{"compound": "a free-standing (-111) film of 6 cation layers cut from monoclinic (P21/c) ZrO2", "system": "with 2 H2O taken up on each face, doped with 1 Si for Zr per 44 Å² cell, dopants in the second cation layer", "method": "PBEsol on r²SCAN+rVV10 geometries", "remark": "the same calculation in r2SCAN+rVV10 missed its lab check", "segregation energy from the film's middle (negative if favorable) [eV per Si]": -0.478}
{"compound": "I41/amd TiO₂ (anatase) as a freestanding (101) slab 6 cation layers thick", "system": "2×1 cell, bare, doped with 1 Si for Ti per 39 Å² cell, dopants in the outermost cation layer", "method": "r²SCAN+rVV10", "remark": "this method missed its lab check", "segregation energy from the film's middle (negative if favorable) [eV per Si]": 0.047}